First-principles data

Crystal	System	Functional	Remark	Screening function of the repulsive pair potential at 0.4 Å	Screening function of the repulsive pair potential at 0.45 Å	Screening function of the repulsive pair potential at 0.5 Å	Screening function of the repulsive pair potential at 0.6 Å	Screening function of the repulsive pair potential at 0.7 Å	Screening function of the repulsive pair potential at 0.8 Å
free pair of neutral boron and rubidium atoms	screened-to-unscreened ratio of the internuclear potential, for the lowest state found	scalar-relativistic r²SCAN	not checked against measurements	0.122	0.0995	0.0824	0.0587	0.0434	0.0322